Relaxed structures from a DFT study of the etch step *AsH + HI(g) → I (on 1 Ga) + *AsH-H (HI splitting its H-I bond) on GaAs(110), with one OH on each top Ga and one H on each top As

They can include metastable forms and reference structures, such as a clean host or a free molecule. Learned potentials proposed many of the starting structures, and made any amorphous part.

A slab (As30Ga30H25IO12), relaxed in r2SCAN+rVV10 with the first 42 atoms held:
98
Lattice="11.9803 0 0 0 11.2952 0 0 0 25" pbc="T T F"
H 0.693 4.458 6.005
H 4.683 4.457 6.003
H 8.671 4.458 6
H 0.688 10.106 6.002
H 4.677 10.106 6
H 8.676 10.107 6.001
O 3.862 4.509 6.504
O 7.853 4.507 6.505
O 11.853 4.505 6.507
O 3.858 10.156 6.505
O 7.857 10.155 6.505
O 11.848 10.156 6.504
H 2.028 2.266 6.864
H 6.022 2.264 6.863
H 10.014 2.266 6.864
H 2.027 7.912 6.863
H 6.022 7.912 6.863
H 10.016 7.911 6.863
Ga 0.007 5.607 7.942
Ga 4 5.609 7.94
Ga 7.993 5.608 7.941
Ga 0.006 11.257 7.94
Ga 3.999 11.257 7.94
Ga 7.994 11.256 7.94
As 2.003 1.36 8.065
As 5.997 1.359 8.065
As 9.991 1.36 8.066
As 2.004 7.007 8.065
As 5.997 7.007 8.065
As 9.991 7.006 8.065
Ga 1.995 2.848 10.015
Ga 5.989 2.847 10.014
Ga 9.982 2.848 10.015
As 0 4.254 9.992
As 3.993 4.253 9.988
As 7.986 4.253 9.988
Ga 1.995 8.495 10.015
Ga 5.989 8.495 10.014
Ga 9.983 8.493 10.014
As -0.001 9.901 9.988
As 3.993 9.901 9.988
As 7.987 9.9 9.988
As 1.999 1.393 11.993
As 5.998 1.401 11.994
As 9.985 1.395 11.971
Ga 3.989 5.666 11.971
Ga 7.984 5.665 11.976
Ga 11.966 5.692 11.966
As 2 7.086 12.003
As 5.988 7.063 11.989
As 9.973 7.091 11.99
Ga 0.003 11.286 11.993
Ga 4.01 11.277 12.04
Ga 7.989 11.275 12.011
Ga 5.975 2.85 13.949
Ga 9.97 2.836 13.927
Ga 1.935 2.901 13.897
As 3.964 4.221 13.928
As 7.983 4.239 13.944
As 11.925 4.297 13.943
Ga 6.033 8.42 14.022
Ga 2.004 8.465 14.029
Ga 9.984 8.54 13.96
As 0.034 9.905 14.01
As 7.977 9.91 14.038
As 4.026 9.85 14.088
As 9.888 1.367 15.842
As 5.969 6.807 15.918
As 1.969 6.919 15.934
As 9.947 7.058 15.887
As 6.06 1.502 15.981
As 1.633 1.75 16.037
Ga 3.936 5.469 16.004
Ga 8.049 5.542 16.007
Ga 11.89 5.615 16.021
Ga 11.872 11.292 16.023
Ga 4.66 10.83 16.257
Ga 7.933 11.067 16.253
H 2.964 1.536 16.693
O 6.267 9.922 16.712
H 1.062 2.826 16.929
H 10.017 2.294 17.023
H 5.809 2.438 17.133
H 9.91 7.938 17.106
H 5.926 7.588 17.196
H 2.003 7.801 17.155
O 3.943 4.279 17.377
O 8.455 4.503 17.444
O 11.875 4.542 17.486
O 11.631 10.242 17.485
H 6.375 9.66 17.635
O 8.65 10.224 17.689
H 10.973 4.432 17.815
H 9.6 10.359 17.82
H 7.693 4.199 17.944
H 3.271 4.468 18.04
H 0.454 10.125 18.004
I 3.299 10.29 18.361

A slab (As30Ga30H25IO12), relaxed in r2SCAN+rVV10 with the first 42 atoms held:
98
Lattice="11.9803 0 0 0 11.2952 0 0 0 27.5" pbc="T T F"
H 0.693 4.458 6.005
H 4.683 4.457 6.003
H 8.671 4.458 6
H 0.688 10.106 6.002
H 4.677 10.106 6
H 8.676 10.107 6.001
O 3.862 4.509 6.504
O 7.853 4.507 6.505
O 11.853 4.505 6.507
O 3.858 10.156 6.504
O 7.857 10.155 6.505
O 11.848 10.156 6.504
H 2.028 2.266 6.864
H 6.022 2.264 6.863
H 10.014 2.266 6.864
H 2.027 7.912 6.863
H 6.022 7.912 6.863
H 10.016 7.911 6.863
Ga 0.007 5.607 7.942
Ga 4 5.609 7.94
Ga 7.993 5.608 7.94
Ga 0.006 11.257 7.94
Ga 3.999 11.257 7.94
Ga 7.994 11.256 7.94
As 2.003 1.36 8.065
As 5.997 1.359 8.065
As 9.991 1.36 8.066
As 2.004 7.007 8.065
As 5.997 7.007 8.065
As 9.991 7.006 8.065
Ga 1.995 2.848 10.015
Ga 5.989 2.847 10.014
Ga 9.982 2.848 10.015
As 0 4.254 9.992
As 3.993 4.253 9.988
As 7.986 4.253 9.988
Ga 1.995 8.495 10.015
Ga 5.989 8.495 10.014
Ga 9.983 8.493 10.014
As -0.001 9.901 9.988
As 3.993 9.901 9.988
As 7.987 9.9 9.988
Ga 0.004 0.012 11.984
As 2.001 1.42 12.006
As 5.994 1.404 11.971
As 9.972 1.399 11.98
Ga 0.008 5.632 12.024
Ga 3.977 5.652 12.002
Ga 7.993 5.659 11.986
As 1.99 7.089 11.992
As 5.985 7.058 11.998
As 9.994 7.063 11.99
Ga 3.993 11.291 12
Ga 7.978 11.285 11.988
Ga 6.016 2.87 13.907
Ga 9.985 8.528 13.939
Ga 1.999 2.808 14.023
Ga 9.953 2.806 13.964
As 4.01 4.217 13.992
As 11.945 4.193 14.033
As 8.001 4.27 13.985
Ga 1.991 8.548 13.973
Ga 5.992 8.464 13.995
As 4.015 9.906 14.022
As 7.972 9.902 14.001
As 11.974 9.934 14.001
H 1.952 6.011 14.532
As 1.986 6.853 15.797
As 9.961 1.345 15.938
As 6.019 1.454 15.869
As 9.96 7.074 15.887
As 2.018 1.287 15.987
As 6.009 6.971 15.961
Ga 7.941 11.278 16.038
Ga 4.051 5.527 16.065
Ga 8.029 5.6 16.059
Ga 11.861 5.59 16.072
Ga 11.944 11.238 16.087
Ga 4.098 11.283 16.06
H 9.956 2.276 17.12
H 6.03 2.361 17.068
H 10.016 7.968 17.096
H 2.058 2.216 17.174
H 6.007 7.88 17.159
O 3.94 4.318 17.412
O 8.144 4.504 17.491
O 4.367 10.218 17.511
O 7.566 10.211 17.467
O 11.648 10.157 17.506
O 11.512 4.615 17.565
H 5.308 10.215 17.746
H 9.05 4.489 17.827
H 0.468 9.788 17.899
H 0.309 4.202 17.954
H 8.325 10.04 18.033
H 4.31 4.639 18.24
I 2.677 8.524 19.111
H 1.66 7.553 19.934

A slab (As30Ga30H25IO12), relaxed in r2SCAN+rVV10 with the first 42 atoms held:
98
Lattice="11.9803 0 0 0 11.2952 0 0 0 27.5" pbc="T T F"
H 0.693 4.458 6.005
H 4.683 4.457 6.003
H 8.671 4.458 6
H 0.688 10.106 6.002
H 4.677 10.106 6
H 8.676 10.107 6.001
O 3.862 4.509 6.504
O 7.853 4.507 6.505
O 11.853 4.505 6.507
O 3.858 10.156 6.505
O 7.857 10.155 6.505
O 11.848 10.156 6.504
H 2.028 2.266 6.864
H 6.022 2.264 6.863
H 10.014 2.266 6.864
H 2.027 7.912 6.863
H 6.022 7.912 6.863
H 10.016 7.911 6.863
Ga 0.007 5.607 7.942
Ga 4 5.609 7.94
Ga 7.993 5.608 7.94
Ga 0.006 11.257 7.94
Ga 3.999 11.257 7.94
Ga 7.994 11.256 7.94
As 2.003 1.36 8.065
As 5.997 1.359 8.065
As 9.991 1.36 8.066
As 2.004 7.007 8.065
As 5.997 7.007 8.065
As 9.991 7.006 8.065
Ga 1.995 2.848 10.015
Ga 5.989 2.847 10.014
Ga 9.982 2.848 10.015
As 0 4.254 9.992
As 3.993 4.253 9.988
As 7.986 4.253 9.988
Ga 1.995 8.495 10.015
Ga 5.989 8.495 10.014
Ga 9.983 8.493 10.014
As -0.001 9.901 9.988
As 3.993 9.901 9.988
As 7.987 9.9 9.988
Ga 0.002 0.012 11.985
Ga 3.995 0.002 11.992
As 1.999 1.426 11.995
As 5.994 1.405 11.989
As 9.975 1.406 11.984
Ga 3.999 5.65 12.002
Ga 7.98 5.63 12.008
Ga 11.979 5.657 12.002
As 1.999 7.08 11.995
As 5.994 7.062 11.997
As 9.976 7.059 11.989
Ga 7.981 11.29 11.984
Ga 1.993 2.902 13.945
Ga 9.977 8.518 13.942
Ga 6.003 2.772 14.007
Ga 9.979 2.817 13.969
As 4.045 4.222 13.998
As 7.979 4.219 14.015
As 11.937 4.252 14.009
Ga 1.99 8.539 13.974
Ga 5.992 8.479 13.986
As 4.005 9.906 14.003
As 7.977 9.903 13.988
As 11.971 9.927 13.998
H 2.005 6.036 14.634
As 9.985 1.345 15.934
As 1.997 1.432 15.876
As 2.008 6.919 15.872
As 9.963 7.059 15.894
Ga 0.039 0.001 16.041
As 5.988 1.285 15.992
As 6.023 6.993 15.951
Ga 3.925 11.259 16.05
Ga 4.073 5.542 16.068
Ga 8.025 5.593 16.053
Ga 11.897 5.612 16.078
Ga 8.014 11.205 16.065
H 2.035 2.312 17.096
H 9.984 2.268 17.122
H 9.907 7.955 17.101
H 5.998 2.227 17.165
H 6.009 7.891 17.162
O 3.974 4.335 17.416
O 8.28 10.014 17.403
O 8.061 4.518 17.509
O 11.605 4.561 17.529
O 3.691 10.137 17.464
O 0.412 10.242 17.475
H 2.751 10.074 17.69
H 8.947 4.489 17.89
H 11.611 9.928 17.941
H 0.429 4.331 18.004
H 7.585 10.027 18.075
H 4.5 4.578 18.184
I 5.442 9.87 19.754
H 6.483 9.704 20.995

A slab (As30Ga30H25IO12), relaxed in r2SCAN+rVV10 with the first 42 atoms held:
98
Lattice="11.9803 0 0 0 11.2952 0 0 0 27.5" pbc="T T F"
H 0.693 4.458 6.005
H 4.683 4.457 6.003
H 8.671 4.458 6
H 0.688 10.106 6.002
H 4.677 10.106 6
H 8.676 10.107 6.001
O 3.862 4.509 6.504
O 7.853 4.507 6.505
O 11.853 4.505 6.507
O 3.858 10.156 6.504
O 7.857 10.155 6.505
O 11.848 10.156 6.504
H 2.028 2.266 6.864
H 6.022 2.264 6.863
H 10.014 2.266 6.864
H 2.027 7.912 6.863
H 6.022 7.912 6.863
H 10.016 7.911 6.863
Ga 0.007 5.607 7.942
Ga 4 5.609 7.94
Ga 7.993 5.608 7.94
Ga 0.006 11.257 7.94
Ga 3.999 11.257 7.94
Ga 7.994 11.256 7.94
As 2.003 1.36 8.065
As 5.997 1.359 8.065
As 9.991 1.36 8.066
As 2.004 7.007 8.065
As 5.997 7.007 8.065
As 9.991 7.006 8.065
Ga 1.995 2.848 10.015
Ga 5.989 2.847 10.014
Ga 9.982 2.848 10.015
As 0 4.254 9.992
As 3.993 4.253 9.988
As 7.986 4.253 9.988
Ga 1.995 8.495 10.015
Ga 5.989 8.495 10.014
Ga 9.983 8.493 10.014
As -0.001 9.901 9.988
As 3.993 9.901 9.988
As 7.987 9.9 9.988
Ga 0.005 0.012 11.983
As 2 1.423 12.005
As 5.99 1.403 11.973
As 9.974 1.398 11.98
Ga 0.009 5.635 12.024
Ga 3.978 5.652 12.004
Ga 7.992 5.656 11.987
As 1.991 7.09 11.994
As 5.986 7.057 11.996
As 9.993 7.062 11.99
Ga 3.991 11.29 11.998
Ga 7.976 11.289 11.987
Ga 6.009 2.858 13.916
Ga 9.984 8.53 13.938
Ga 2.006 2.824 14.015
Ga 9.966 2.806 13.963
As 4.016 4.227 14
As 8.001 4.249 13.975
As 11.95 4.204 14.036
Ga 5.984 8.456 13.996
Ga 1.987 8.551 13.975
As 4.012 9.905 14.018
As 7.965 9.894 13.996
As 11.971 9.938 14.001
H 1.957 6.034 14.552
As 1.987 6.878 15.818
As 9.974 1.34 15.939
As 6.013 1.437 15.883
As 9.954 7.058 15.875
As 2.032 1.314 15.972
Ga 8.029 5.574 16.04
As 6.019 6.959 15.957
Ga 7.951 11.266 16.016
Ga 4.042 5.54 16.078
Ga 11.877 5.598 16.083
Ga 0.006 11.254 16.082
Ga 4.076 11.268 16.065
H 9.952 2.277 17.116
H 6.025 2.357 17.073
H 9.921 7.927 17.104
H 2.062 2.233 17.164
H 6.05 7.858 17.162
O 3.936 4.332 17.425
O 7.743 10.097 17.41
O 8.176 4.479 17.472
O 0.107 10.173 17.525
O 4.321 10.175 17.498
O 11.526 4.594 17.556
H 5.269 10.107 17.678
H 9.082 4.494 17.81
H 11.229 9.85 17.815
H 0.332 4.283 18.014
H 4.204 4.707 18.27
H 7.922 10.501 18.265
I 3.211 8.042 19.27
H 2.696 6.849 20.247

A slab (As30Ga30H25IO12), relaxed in r2SCAN+rVV10 with the first 42 atoms held:
98
Lattice="11.9803 0 0 0 11.2952 0 0 0 27.5" pbc="T T F"
H 0.693 4.458 6.005
H 4.683 4.457 6.003
H 8.671 4.458 6
H 0.688 10.106 6.002
H 4.677 10.106 6
H 8.676 10.107 6.001
O 3.862 4.509 6.504
O 7.853 4.507 6.505
O 11.853 4.505 6.507
O 3.858 10.156 6.504
O 7.857 10.155 6.505
O 11.848 10.156 6.504
H 2.028 2.266 6.864
H 6.022 2.264 6.863
H 10.014 2.266 6.864
H 2.027 7.912 6.863
H 6.022 7.912 6.863
H 10.016 7.911 6.863
Ga 0.007 5.607 7.942
Ga 4 5.609 7.94
Ga 7.993 5.608 7.94
Ga 0.006 11.257 7.94
Ga 3.999 11.257 7.94
Ga 7.994 11.256 7.94
As 2.003 1.36 8.065
As 5.997 1.359 8.065
As 9.991 1.36 8.066
As 2.004 7.007 8.065
As 5.997 7.007 8.065
As 9.991 7.006 8.065
Ga 1.995 2.848 10.015
Ga 5.989 2.847 10.014
Ga 9.982 2.848 10.015
As 0 4.254 9.992
As 3.993 4.253 9.988
As 7.986 4.253 9.988
Ga 1.995 8.495 10.015
Ga 5.989 8.495 10.014
Ga 9.983 8.493 10.014
As -0.001 9.901 9.988
As 3.993 9.901 9.988
As 7.987 9.9 9.988
Ga 0.007 0.013 11.988
Ga 7.982 0.003 11.988
As 2.019 1.397 11.984
As 5.967 1.389 11.984
As 9.982 1.411 11.993
Ga 0.003 5.666 11.986
Ga 3.993 5.679 11.96
Ga 7.98 5.653 11.996
As 1.999 7.078 11.994
As 5.991 7.081 12.004
As 9.98 7.068 11.994
Ga 3.991 11.211 12.063
Ga 2.011 2.88 13.909
Ga 5.948 2.874 13.905
Ga 9.987 2.839 13.97
As 7.983 4.242 14.002
As 3.983 4.292 13.966
As 11.975 4.257 13.984
Ga 2.116 8.542 13.954
Ga 5.865 8.544 13.973
Ga 10 8.51 13.964
As 0.044 9.871 13.964
As 7.96 9.862 13.97
As 3.99 10.061 14.203
Ga 7.957 0.141 15.801
As 10.076 1.308 15.915
As 2.024 7.016 15.897
As 5.986 7 15.908
As 10.006 7.018 15.9
As 1.85 1.575 16.004
Ga 0.032 5.619 16.019
Ga 8 5.63 16.033
Ga 0.089 11.155 16.018
As 6.086 1.662 16.063
Ga 3.998 5.591 16.053
H 3.175 1.086 16.504
H 4.099 10.044 16.676
H 6.858 2.683 16.878
H 10.012 2.203 17.125
H 1.491 2.58 17.061
H 2.014 7.896 17.119
H 5.959 7.875 17.133
H 10.033 7.914 17.111
O 3.826 4.438 17.441
O 11.88 4.484 17.439
O 0.051 10.007 17.416
O 7.369 10.452 17.39
O 7.947 4.569 17.508
O 4.308 10.119 17.621
H 4.636 4.324 17.949
H 8.804 4.508 17.944
Ga 5.64 11.29 17.853
H 0.559 4.672 18.115
H 0.653 10.253 18.126
H 7.981 10.328 18.125
I 5.905 0.919 20.151

A slab (As30Ga30H25IO12), relaxed in r2SCAN+rVV10 with the first 42 atoms held:
98
Lattice="11.9803 0 0 0 11.2952 0 0 0 27.5" pbc="T T F"
H 0.693 4.458 6.005
H 4.683 4.457 6.003
H 8.671 4.458 6
H 0.688 10.106 6.002
H 4.677 10.106 6
H 8.676 10.107 6.001
O 3.862 4.509 6.504
O 7.853 4.507 6.505
O 11.853 4.505 6.507
O 3.858 10.156 6.504
O 7.857 10.155 6.505
O 11.848 10.156 6.504
H 2.028 2.266 6.864
H 6.022 2.264 6.863
H 10.014 2.266 6.864
H 2.027 7.912 6.863
H 6.022 7.912 6.863
H 10.016 7.911 6.863
Ga 0.007 5.607 7.942
Ga 4 5.609 7.94
Ga 7.993 5.608 7.94
Ga 0.006 11.257 7.94
Ga 3.999 11.257 7.94
Ga 7.994 11.256 7.94
As 2.003 1.36 8.065
As 5.997 1.359 8.065
As 9.991 1.36 8.066
As 2.004 7.007 8.065
As 5.997 7.007 8.065
As 9.991 7.006 8.065
Ga 1.995 2.848 10.015
Ga 5.989 2.847 10.014
Ga 9.982 2.848 10.015
As 0 4.254 9.992
As 3.993 4.253 9.988
As 7.986 4.253 9.988
Ga 1.995 8.495 10.015
Ga 5.989 8.495 10.014
Ga 9.983 8.493 10.014
As -0.001 9.901 9.988
As 3.993 9.901 9.988
As 7.987 9.9 9.988
Ga 0.014 0.012 11.99
Ga 7.978 0.007 11.983
As 2.022 1.399 11.99
As 5.96 1.384 11.979
As 9.984 1.408 11.992
Ga 0.007 5.668 11.98
Ga 3.988 5.68 11.957
Ga 7.983 5.659 11.994
As 1.999 7.084 12
As 5.988 7.079 12.004
As 9.985 7.071 11.992
Ga 3.984 11.199 12.075
Ga 2.004 2.884 13.918
Ga 5.94 2.877 13.889
Ga 10.008 8.534 13.947
Ga 9.999 2.842 13.964
As 7.985 4.233 13.993
As 3.979 4.294 13.959
As 11.975 4.269 13.975
Ga 2.112 8.514 13.989
Ga 5.865 8.536 13.976
As 0.058 9.881 13.974
As 7.956 9.858 13.956
As 3.985 10.046 14.221
Ga 7.96 0.135 15.779
As 10.066 1.315 15.909
As 2 6.97 15.933
As 5.98 6.987 15.92
As 9.99 7.053 15.877
As 1.829 1.614 16.036
As 6.081 1.65 16.037
Ga 8.009 5.626 16.002
Ga 11.956 5.61 16.036
Ga 0.085 11.172 16.027
Ga 3.992 5.567 16.062
H 3.154 1.131 16.542
H 4.105 10.041 16.722
H 6.864 2.665 16.846
H 9.946 2.2 17.121
H 1.458 2.624 17.087
H 5.962 7.874 17.139
H 10.007 7.943 17.092
H 2 7.855 17.151
O 3.89 4.375 17.419
O 8.214 4.473 17.411
O 11.806 4.467 17.436
O 0.04 10 17.405
O 7.398 10.459 17.388
H 10.887 4.422 17.728
O 4.35 10.112 17.658
Ga 5.669 0.007 17.847
H 4.734 4.179 17.837
H 8.021 10.397 18.121
H 0.542 10.292 18.173
H 7.982 4.855 18.263
I 5.983 1.005 20.112

A slab (As30Ga30H25IO12), relaxed in r2SCAN+rVV10 with the first 42 atoms held:
98
Lattice="11.9803 0 0 0 11.2952 0 0 0 27.5" pbc="T T F"
H 0.693 4.458 6.005
H 4.683 4.457 6.003
H 8.671 4.458 6
H 0.688 10.106 6.002
H 4.677 10.106 6
H 8.676 10.107 6.001
O 3.862 4.509 6.504
O 7.853 4.507 6.505
O 11.853 4.505 6.507
O 3.858 10.156 6.504
O 7.857 10.155 6.505
O 11.848 10.156 6.504
H 2.028 2.266 6.864
H 6.022 2.264 6.863
H 10.014 2.266 6.864
H 2.027 7.912 6.863
H 6.022 7.912 6.863
H 10.016 7.911 6.863
Ga 0.007 5.607 7.942
Ga 4 5.609 7.94
Ga 7.993 5.608 7.94
Ga 0.006 11.257 7.94
Ga 3.999 11.257 7.94
Ga 7.994 11.256 7.94
As 2.003 1.36 8.065
As 5.997 1.359 8.065
As 9.991 1.36 8.066
As 2.004 7.007 8.065
As 5.997 7.007 8.065
As 9.991 7.006 8.065
Ga 1.995 2.848 10.015
Ga 5.989 2.847 10.014
Ga 9.982 2.848 10.015
As 0 4.254 9.992
As 3.993 4.253 9.988
As 7.986 4.253 9.988
Ga 1.995 8.495 10.015
Ga 5.989 8.495 10.014
Ga 9.983 8.493 10.014
As -0.001 9.901 9.988
As 3.993 9.901 9.988
As 7.987 9.9 9.988
Ga 0.009 0.016 11.987
Ga 7.981 0.001 11.992
As 2.027 1.39 11.978
As 5.96 1.379 11.973
As 9.982 1.409 11.992
Ga 0.009 5.669 11.987
Ga 3.991 5.682 11.961
Ga 7.974 5.657 11.993
As 2.002 7.09 12.002
As 5.986 7.089 12.013
As 9.98 7.064 11.993
Ga 3.993 11.183 12.075
Ga 2.009 2.872 13.903
Ga 5.942 2.872 13.88
Ga 9.992 2.842 13.962
As 7.98 4.232 13.991
As -0.001 4.259 13.984
As 3.978 4.289 13.967
Ga 10.004 8.499 13.967
Ga 2.142 8.579 13.952
Ga 5.841 8.553 13.989
As 7.959 9.848 13.978
As 0.043 9.868 13.961
As 4 10.106 14.246
Ga 7.942 0.141 15.794
As 10.055 1.319 15.912
As 2.022 7.044 15.88
As 5.982 6.969 15.909
As 10.006 6.996 15.899
As 1.843 1.549 15.986
As 6.054 1.643 16.039
Ga 0.054 5.625 16.022
Ga 8 5.602 16.026
Ga 0.05 11.153 16.005
Ga 3.966 5.591 16.056
H 3.169 1.005 16.425
H 6.784 2.669 16.885
H 9.991 2.21 17.125
H 1.564 2.543 17.076
H 1.997 7.907 17.113
H 10.025 7.897 17.109
H 5.932 7.819 17.153
O 0.084 9.984 17.392
O 3.683 4.498 17.475
O 7.976 4.532 17.495
O 11.95 4.529 17.471
O 7.372 10.56 17.451
H 7.498 9.613 17.581
O 4.546 9.841 17.604
Ga 5.598 11.282 17.82
H 4.485 4.196 17.916
H 8.829 4.507 17.941
H 0.755 4.62 18.022
H 3.793 9.857 18.203
H 11.972 10.41 18.25
I 5.416 1.16 20.028
